Simulation summary

hydroxylated monoclinic ZrO2(-111) surface (4.5 bridging OH/nm²), surface Zr atom (bonded to 6 O, and to O of the adsorbate; 1.6 Å below the adsorbate-free surface's top heavy atom; one of 2 alike) beside the adsorbed product of the step O-H* + MoO2Cl2 → O-MoO2Cl* + HCl, surface coverage 0.75 nm⁻² by PBEsol ΔSCF on r2SCAN+rVV10 geometries (remark: its lab check passed, but had no case like this; the product may have lower forms; less sure for a transition metal in a compound) → XPS chemical shift of Zr 3d5/2 from the substrate component 0.05 eV